Computed values

At the LAK on r2SCAN geometries level, an O atom (bonded to 1 In and 2 Ga; 2.83 Å from the defect) at an O vacancy (charge +2; the missing O was bonded to 2 In and 1 Ga; nearest metals Ga at 2.2 Å, In at 2.5 Å, Ga at 2.5 Å, In at 2.9 Å and In at 3.5 Å) in amorphous In-Ga oxide (In:Ga = 1:2) (remark: such values missed their lab check; a learned potential made the glass; the sign means little, as η is near 1) shows a ¹⁷O NMR quadrupolar coupling parameter C_Q of -4.13 MHz. At the harmonic transition-state theory on RPBE//rev-vdW-DF2 level, the reaction CH3NCH* → CH3N* + CH* on Al/Cu-terminated θ-CuAl2(101) (remark: a lower path, on which other bonds change too, may exist; a lower minimum than the products' lies just after the saddle) shows a log10 of the site-normalized backward rate constant in s⁻¹ at unit coverages, 300 °C of -2.3.